Calculated properties

r²SCAN run on Zr18O11 [Cmc21, no. 36], without spin polarization finished: heat of formation = -2.21 eV/atom
HSEsol run on KNa2Sb [Fm-3m, no. 225] finished: calculated smallest valence-to-conduction band separation at the same k-point = 1.45 eV, calculated band gap with SOC = 1.26 eV, calculated density = 3.06 g/cc, energy relative to the most stable decomposition products = -7 meV/atom [experiment: band gap 1.0 eV]
r²SCAN+rVV10 run on MoSi2O7 [P4bm, no. 100] finished: volume per atom = 15.1 Å³/atom
r²SCAN run on BaSrInF7 [Pnma, no. 62] finished: heat of formation = -3.70 eV/atom
r²SCAN run on Ta2NiO4Se2 [C2/c, no. 15] finished: calculated density = 7.60 g/cc, energy relative to the most stable decomposition products = 60 meV/atom, E_coh = 6.20 eV/atom
r²SCAN run on CuMoO4-III [P-1] finished: maximum local magnetic moment = 0.65 μB, Js = 0.00 T, energy of the lowest non-ferromagnetic order relative to the ferromagnetic state = -22 meV per magnetic atom
HSE run on Cs3Mn3InAsF9 [I-42m, no. 121] finished: calculated energy band gap = 1.84 eV
HSE06, with r²SCAN's spin-orbit correction run on ordered BaTe0.5Se0.5 [R-3m, no. 166], light: 405, lifetime: 1, gap: HSE06, bands: semilocal finished: calculated cell absorber Eg = 2.16 eV